Computed values

crystal, space group, case, theory, remark, result
NbSc2Zn, P4/mmm, "(100)-plane biaxial strain: -3.6%, cell clamped out of plane", TASK, -, density of electronic states g(E) within roughly 0.2 eV on either side of the Fermi level 0.707 states/eV per atom; mean magnitude of the group velocity on the Fermi surface 3.838 10⁵ m/s
Hf3NO, R3m, -, HISS, -, density of electronic states g(E) within roughly 0.2 eV on either side of the Fermi level 0.268 states/eV per atom
VRu2Zn, P4/mmm, -, M06-SX, -, density of electronic states g(E) within roughly 0.2 eV on either side of the Fermi level 0.300 states/eV per atom; mean magnitude of the group velocity on the Fermi surface 6.748 10⁵ m/s
GeSiSn2, R3m, -, PBEsol, -, density of electronic states g(E) within roughly 0.2 eV on either side of the Fermi level 0.115 states/eV per atom; Hill-averaged shear modulus GH 30.25 GPa; Young's modulus E in the Hill approximation 76.67 GPa; elastic stiffness constant C11 97.30 GPa; elastic stiffness constant C12 36.58 GPa; elastic stiffness constant C13 29.06 GPa
CdMg2Cu2, I4/mmm, -, HSE06, doubtful, density of electronic states g(E) within roughly 0.2 eV on either side of the Fermi level 0.328 states/eV per atom
CMoNbRu, P-6m2, -, r2SCAN, -, density of electronic states g(E) within roughly 0.2 eV on either side of the Fermi level 0.580 states/eV per atom
Au4ScZr3, I4mm, -, r2SCAN+SOC, -, density of electronic states g(E) within roughly 0.2 eV on either side of the Fermi level 0.594 states/eV per atom
Al2ZrN2, R-3m, on the lattice of Sc2ZrN2, rVV10, -, density of electronic states g(E) within roughly 0.2 eV on either side of the Fermi level 0.235 states/eV per atom
La3As2Bi, P-3m1, on the lattice of Y3As2Bi, HSE06, -, density of electronic states g(E) within roughly 0.2 eV on either side of the Fermi level 0.148 states/eV per atom
ScY4, I4/m, using the La4Sc cell parameters, HSE06, -, density of electronic states g(E) within roughly 0.2 eV on either side of the Fermi level 1.604 states/eV per atom
BaCoP2Rh, I-4m2, -, r2SCAN+rVV10, -, density of electronic states g(E) within roughly 0.2 eV on either side of the Fermi level 0.784 states/eV per atom
AgInSn, P63mc, -, LDA (VWN), -, density of electronic states g(E) within roughly 0.2 eV on either side of the Fermi level 0.466 states/eV per atom
CrCo2, P63/mmc, -, r2SCAN, -, density of electronic states g(E) within roughly 0.2 eV on either side of the Fermi level 1.016 states/eV per atom; Hill-averaged shear modulus GH 135.6 GPa; Young's modulus E in the Hill approximation 349.5 GPa; elastic stiffness constant C11 474.6 GPa; elastic stiffness constant C12 219.0 GPa; elastic stiffness constant C13 137.8 GPa
PtRh2Ru, I-4m2, -, MS0, -, density of electronic states g(E) within roughly 0.2 eV on either side of the Fermi level 1.087 states/eV per atom; mean magnitude of the group velocity on the Fermi surface 4.736 10⁵ m/s
Cd3Pt4Zn, I4/mmm, -, SCAN+rVV10, -, density of electronic states g(E) within roughly 0.2 eV on either side of the Fermi level 0.247 states/eV per atom
NbPd3Zn2, P4/mmm, -, PBEsol, -, density of electronic states g(E) within roughly 0.2 eV on either side of the Fermi level 0.394 states/eV per atom; Hill-averaged shear modulus GH 72.88 GPa; Young's modulus E in the Hill approximation 193.0 GPa; elastic stiffness constant C11 296.5 GPa; elastic stiffness constant C12 100.1 GPa; elastic stiffness constant C13 157.9 GPa
CoGe2IrSi2, R-3m, -, r2SCAN+rVV10, -, density of electronic states g(E) within roughly 0.2 eV on either side of the Fermi level 0.357 states/eV per atom
CrTi2, Cmcm, -1% (001) biaxial strain, LAK, -, density of electronic states g(E) within roughly 0.2 eV on either side of the Fermi level 1.218 states/eV per atom
Rh2GeSb, Pmc21, -, r2SCAN, -, density of electronic states g(E) within roughly 0.2 eV on either side of the Fermi level 0.163 states/eV per atom
CTaTi3, Pm-3m, -, MS2, -, density of electronic states g(E) within roughly 0.2 eV on either side of the Fermi level 0.949 states/eV per atom
AlNi4Sc, Cmmm, -, optB86b-vdW, -, density of electronic states g(E) within roughly 0.2 eV on either side of the Fermi level 0.583 states/eV per atom
CuIr7, Fm-3m, using the Pt7Cu cell parameters, PBEsol, doubtful, density of electronic states g(E) within roughly 0.2 eV on either side of the Fermi level 1.454 states/eV per atom
CGaHfNb, P6_3mc, using the HfNbCSn cell parameters, LDA, -, density of electronic states g(E) within roughly 0.2 eV on either side of the Fermi level 0.303 states/eV per atom
BaMg4Sr, F-43m, -, WC, -, density of electronic states g(E) within roughly 0.2 eV on either side of the Fermi level 0.911 states/eV per atom